Relaxed structures from a DFT study of the reaction B(C2H5)3(g) → B(C2H5)2* + C2H5* (dissociative adsorption; B(C2H5)2 goes to the Ga adatom and C2H5 to the Ga rest atom) at an adatom and the nearest rest atom (bare Ga and bare Ga) on clean GaN(0001)-2×2 with Ga adatoms

They can include metastable forms and reference structures, such as a clean host or a free molecule. Learned potentials proposed many of the starting structures, and made any amorphous part.

A slab (B4C6F9Ga51H24N48), relaxed in r2SCAN+rVV10 with the first 45 atoms held:
142
Lattice="11.0051 0 0 -5.5026 9.5307 0 0 0 30" pbc="T T F"
F 3.091 1.156 6
F 8.459 2.099 6
F -0.544 3.099 6
F -2.412 4.332 6
F 2.956 5.276 6
F 4.958 6.276 6
F 3.091 7.509 6
F -2.546 8.453 6
F -0.544 9.453 6
B 3.668 0 6.457
B -1.834 3.177 6.457
B 3.668 6.354 6.457
H 9.171 0 6.987
H 0.917 1.588 6.987
H 6.42 1.588 6.987
H 3.668 3.177 6.987
H 0.917 4.765 6.987
H 6.42 4.765 6.987
H -1.834 6.354 6.987
H -4.585 7.942 6.987
H 0.917 7.942 6.987
N 3.668 0 7.997
N 9.171 0 7.997
N 0.917 1.588 7.997
N 6.42 1.588 7.997
N -1.834 3.177 7.997
N 3.668 3.177 7.997
N 0.917 4.765 7.997
N 6.42 4.765 7.997
N -1.834 6.354 7.997
N 3.668 6.354 7.997
N -4.585 7.942 7.997
N 0.917 7.942 7.997
Ga 1.834 0 8.635
Ga 7.337 0 8.635
Ga -0.917 1.588 8.635
Ga 4.586 1.588 8.635
Ga 1.834 3.177 8.635
Ga 7.337 3.177 8.635
Ga -0.917 4.765 8.635
Ga 4.585 4.765 8.635
Ga -3.668 6.354 8.635
Ga 1.834 6.354 8.635
Ga -0.917 7.942 8.635
Ga 4.585 7.942 8.635
N 1.822 0.007 10.575
N -0.908 1.583 10.578
N 4.588 1.597 10.577
N 1.831 3.173 10.569
N 7.328 3.185 10.579
N -0.912 4.769 10.577
N 4.594 4.76 10.579
N 7.33 6.349 10.571
N 1.828 6.356 10.582
N -0.906 7.936 10.576
N 4.586 7.948 10.58
N 1.835 9.526 10.569
Ga 9.173 0.006 11.228
Ga 6.424 1.591 11.217
Ga 3.664 3.183 11.225
Ga 9.171 3.172 11.209
Ga 0.921 4.763 11.228
Ga 3.671 6.349 11.213
Ga -1.836 6.355 11.215
Ga -4.584 7.947 11.222
Ga 0.92 7.941 11.245
Ga -1.839 9.528 11.198
Ga 0.916 1.59 11.253
Ga 6.415 4.764 11.255
N 6.432 1.588 13.146
N -1.844 6.357 13.145
N -1.843 9.523 13.133
N 9.171 0.013 13.163
N 0.918 1.594 13.212
N 3.655 3.186 13.158
N 9.169 3.167 13.15
N 0.925 4.757 13.164
N 6.411 4.765 13.227
N 3.673 6.34 13.16
N -4.579 7.949 13.154
N 0.924 7.944 13.21
Ga 7.355 0.03 13.824
Ga 4.584 1.586 13.768
Ga 10.072 1.594 13.846
Ga 7.355 3.15 13.82
Ga -0.924 4.764 13.787
Ga 1.853 6.325 13.814
Ga -3.659 6.385 13.817
Ga -0.948 7.942 13.796
Ga 4.587 7.945 13.795
Ga -3.656 9.518 13.827
Ga 1.846 3.192 13.856
Ga 4.547 4.752 13.853
N 4.588 1.582 15.629
N -0.936 4.769 15.657
N 4.584 7.95 15.665
N 7.347 0.034 15.801
N 10.071 1.601 15.817
N 1.853 3.197 15.826
N 7.348 3.156 15.796
N 1.854 6.33 15.789
N -3.67 6.388 15.784
N -0.941 7.931 15.758
N -3.65 9.516 15.789
N 4.544 4.73 15.859
Ga 6.418 4.772 16.115
Ga 0.918 7.942 16.092
Ga 0.922 1.589 16.239
Ga 3.696 0.005 16.496
Ga 6.374 1.604 16.516
Ga 0.867 4.777 16.509
Ga -1.84 6.346 16.526
Ga 3.686 6.389 16.538
Ga 6.393 7.959 16.541
Ga 3.685 3.066 16.573
Ga -1.827 3.209 16.56
Ga 3.683 9.524 16.553
H 1.744 1.092 18.187
Ga 4.687 1.329 18.245
Ga -0.932 4.823 18.182
Ga 4.584 7.953 18.192
H 0.968 2.723 18.358
H 2.574 4.846 18.368
C 1.649 1.994 18.829
B 3.115 2.74 18.981
C 3.047 4.335 19.222
H 4.047 4.776 19.27
H -0.07 1.15 19.872
H 5.961 3.117 20.046
C 0.944 1.492 20.095
H 4.355 1.011 20.273
C 4.044 2.084 20.269
H 1.182 4.494 20.325
C 2.235 4.767 20.444
H 1.484 0.652 20.54
H 2.272 5.851 20.583
H 0.87 2.281 20.846
C 5.204 2.923 20.811
H 3.241 2.02 21.013
H 4.851 3.888 21.17
H 2.589 4.301 21.368
H 5.7 2.418 21.642

A slab (B4C6F9Ga51H24N48), relaxed in r2SCAN+rVV10 with the first 45 atoms held:
142
Lattice="11.0051 0 0 -5.5026 9.5307 0 0 0 30" pbc="T T F"
F 3.091 1.156 6
F 8.459 2.099 6
F -0.544 3.099 6
F -2.412 4.332 6
F 2.956 5.276 6
F 4.958 6.276 6
F 3.091 7.509 6
F -2.546 8.453 6
F -0.544 9.453 6
B 3.668 0 6.457
B -1.834 3.177 6.457
B 3.668 6.354 6.457
H 9.171 0 6.987
H 0.917 1.588 6.987
H 6.42 1.588 6.987
H 3.668 3.177 6.987
H 0.917 4.765 6.987
H 6.42 4.765 6.987
H -1.834 6.354 6.987
H -4.585 7.942 6.987
H 0.917 7.942 6.987
N 3.668 0 7.997
N 9.171 0 7.997
N 0.917 1.588 7.997
N 6.42 1.588 7.997
N -1.834 3.177 7.997
N 3.668 3.177 7.997
N 0.917 4.765 7.997
N 6.42 4.765 7.997
N -1.834 6.354 7.997
N 3.668 6.354 7.997
N -4.585 7.942 7.997
N 0.917 7.942 7.997
Ga 1.834 0 8.635
Ga 7.337 0 8.635
Ga -0.917 1.588 8.635
Ga 4.586 1.588 8.635
Ga 1.834 3.177 8.635
Ga 7.337 3.177 8.635
Ga -0.917 4.765 8.635
Ga 4.585 4.765 8.635
Ga -3.668 6.354 8.635
Ga 1.834 6.354 8.635
Ga -0.917 7.942 8.635
Ga 4.585 7.942 8.635
N 1.822 0.006 10.575
N -0.908 1.583 10.578
N 4.588 1.596 10.577
N 1.83 3.172 10.568
N 7.329 3.185 10.579
N -0.913 4.769 10.577
N 4.595 4.76 10.578
N 7.331 6.35 10.571
N 1.828 6.356 10.581
N -0.907 7.936 10.576
N 4.587 7.949 10.58
N 1.835 9.527 10.569
Ga 9.174 0.006 11.229
Ga 6.424 1.591 11.216
Ga 3.665 3.183 11.222
Ga 9.171 3.172 11.21
Ga 0.92 4.764 11.226
Ga -1.836 6.354 11.216
Ga 3.671 6.35 11.211
Ga -4.584 7.947 11.226
Ga 0.919 7.942 11.245
Ga -1.84 9.528 11.199
Ga 0.916 1.588 11.253
Ga 6.416 4.764 11.254
N 6.431 1.589 13.147
N -1.844 6.356 13.146
N -1.845 9.523 13.134
N 9.171 0.012 13.165
N 0.919 1.592 13.214
N 3.656 3.187 13.153
N 9.171 3.167 13.153
N 0.925 4.759 13.161
N 6.414 4.765 13.225
N 3.673 6.343 13.157
N -4.579 7.949 13.159
N 0.923 7.945 13.209
Ga 7.354 0.03 13.824
Ga 4.582 1.585 13.764
Ga 10.074 1.593 13.848
Ga 7.356 3.15 13.822
Ga 1.845 3.193 13.847
Ga -0.922 4.765 13.789
Ga 4.549 4.756 13.842
Ga 1.853 6.326 13.812
Ga -3.658 6.384 13.82
Ga -0.949 7.943 13.798
Ga 4.586 7.944 13.8
Ga -3.655 9.517 13.84
N 4.587 1.579 15.625
N -0.927 4.768 15.66
N 4.581 7.943 15.671
N 7.344 0.034 15.801
N 10.073 1.596 15.82
N 1.854 3.197 15.814
N 7.352 3.153 15.799
N 4.548 4.734 15.844
N 1.853 6.333 15.782
N -3.666 6.382 15.788
N -0.942 7.931 15.757
N -3.648 9.514 15.805
Ga 6.421 4.767 16.115
Ga 0.916 7.943 16.093
Ga 0.925 1.587 16.248
Ga 3.705 0.003 16.528
Ga 6.372 1.602 16.517
Ga 3.686 3.075 16.528
Ga 0.88 4.781 16.517
Ga -1.832 6.345 16.524
Ga 6.391 7.95 16.541
Ga 3.679 9.517 16.549
Ga -1.819 3.207 16.558
Ga 3.676 6.378 16.552
H 1.004 2.692 18.147
Ga 4.666 1.418 18.232
Ga -0.928 4.817 18.183
Ga 4.576 7.943 18.194
H 1.58 0.964 18.356
C 1.471 1.959 18.832
H 5.099 4.545 18.908
H 2.622 4.716 18.938
B 2.945 2.509 19.243
H -0.517 1.497 19.61
C 3.12 4.048 19.654
C 4.556 4.525 19.86
C 0.468 1.792 19.98
H 3.186 0.448 20.215
H 4.744 1.219 20.315
C 3.647 1.432 20.338
H 4.606 5.536 20.273
H 0.351 2.732 20.527
H 5.123 3.868 20.524
H 2.561 4.209 20.59
H 0.801 1.029 20.686
C 3.419 1.927 21.781
H 2.364 2.132 21.955
H 3.971 2.842 21.988
H 3.743 1.167 22.495

A slab (B4C6F9Ga51H24N48), relaxed in r2SCAN+rVV10 with the first 45 atoms held:
142
Lattice="11.0051 0 0 -5.5026 9.5307 0 0 0 30" pbc="T T F"
F 3.091 1.156 6
F 8.459 2.099 6
F -0.544 3.099 6
F -2.412 4.332 6
F 2.956 5.276 6
F 4.958 6.276 6
F 3.091 7.509 6
F -2.546 8.453 6
F -0.544 9.453 6
B 3.668 0 6.457
B -1.834 3.177 6.457
B 3.668 6.354 6.457
H 9.171 0 6.987
H 0.917 1.588 6.987
H 6.42 1.588 6.987
H 3.668 3.177 6.987
H 0.917 4.765 6.987
H 6.42 4.765 6.987
H -1.834 6.354 6.987
H -4.585 7.942 6.987
H 0.917 7.942 6.987
N 3.668 0 7.997
N 9.171 0 7.997
N 0.917 1.588 7.997
N 6.42 1.588 7.997
N -1.834 3.177 7.997
N 3.668 3.177 7.997
N 0.917 4.765 7.997
N 6.42 4.765 7.997
N -1.834 6.354 7.997
N 3.668 6.354 7.997
N -4.585 7.942 7.997
N 0.917 7.942 7.997
Ga 1.834 0 8.635
Ga 7.337 0 8.635
Ga -0.917 1.588 8.635
Ga 4.586 1.588 8.635
Ga 1.834 3.177 8.635
Ga 7.337 3.177 8.635
Ga -0.917 4.765 8.635
Ga 4.585 4.765 8.635
Ga -3.668 6.354 8.635
Ga 1.834 6.354 8.635
Ga -0.917 7.942 8.635
Ga 4.585 7.942 8.635
N 1.824 0.005 10.576
N -0.908 1.583 10.578
N 4.588 1.593 10.577
N 1.828 3.171 10.567
N 7.331 3.181 10.577
N -0.915 4.771 10.58
N 4.595 4.761 10.576
N 1.821 6.358 10.579
N 7.337 6.352 10.573
N -0.908 7.937 10.578
N 4.59 7.951 10.577
N 1.833 9.523 10.571
Ga 9.173 0.006 11.227
Ga 6.424 1.589 11.216
Ga 3.664 3.181 11.216
Ga 9.172 3.172 11.212
Ga 0.919 4.763 11.226
Ga 6.422 4.764 11.245
Ga -1.831 6.358 11.228
Ga 3.665 6.354 11.199
Ga -4.582 7.947 11.226
Ga -1.839 9.525 11.205
Ga 0.916 1.587 11.253
Ga 0.914 7.942 11.254
N 6.431 1.586 13.147
N 3.656 3.185 13.143
N 3.66 6.352 13.137
N -1.845 9.521 13.144
N 9.169 0.01 13.162
N 0.919 1.587 13.214
N 9.173 3.165 13.156
N 0.924 4.756 13.159
N 6.426 4.765 13.209
N -1.831 6.364 13.166
N -4.578 7.946 13.161
N 0.911 7.945 13.225
Ga 7.354 0.027 13.827
Ga 4.582 1.589 13.764
Ga 10.073 1.587 13.848
Ga 7.356 3.146 13.818
Ga 1.846 3.19 13.845
Ga -0.917 4.761 13.8
Ga 4.554 4.768 13.798
Ga 1.846 6.323 13.814
Ga -3.652 6.381 13.818
Ga 4.581 7.94 13.789
Ga -0.954 7.955 13.842
Ga -3.655 9.515 13.841
N 4.587 1.596 15.625
N -0.921 4.763 15.671
N 4.575 7.938 15.66
N 7.351 0.022 15.802
N 10.073 1.581 15.82
N 7.345 3.142 15.798
N 1.853 3.192 15.809
N 4.56 4.776 15.757
N 1.837 6.324 15.784
N -3.651 6.373 15.786
N -0.954 7.973 15.844
N -3.648 9.509 15.81
Ga 6.418 4.763 16.093
Ga 0.918 7.938 16.115
Ga 0.924 1.587 16.248
Ga 3.686 0.102 16.529
Ga 6.372 1.575 16.517
Ga -1.824 3.19 16.549
Ga 3.705 3.174 16.527
Ga 0.888 4.758 16.541
Ga 3.669 6.362 16.525
Ga 6.382 7.927 16.517
Ga -1.826 6.329 16.552
Ga 3.684 9.5 16.558
H 1.004 0.488 18.142
Ga 4.667 1.76 18.232
Ga -0.926 4.764 18.194
Ga 4.574 7.89 18.183
H 1.581 2.215 18.358
C 1.471 1.219 18.83
H -2.881 7.99 18.932
H -0.403 8.163 18.91
B 2.945 0.666 19.24
H -0.518 1.675 19.606
C -2.386 8.657 19.65
C -0.95 8.18 19.86
C 0.467 1.381 19.977
H 3.19 2.726 20.214
C 3.648 1.741 20.338
H 4.745 1.948 20.316
H -0.902 7.167 20.269
H 0.351 0.44 20.522
H -0.385 8.834 20.529
H -2.948 8.495 20.584
H 0.798 2.144 20.685
C 3.414 1.246 21.78
H 3.96 0.328 21.988
H 2.357 1.047 21.952
H 3.741 2.004 22.495
